Crystal  Symmetry  Method  Calculated band gap [eV]
PS  P2$_{1}$/c  DFT-HSE06  3.15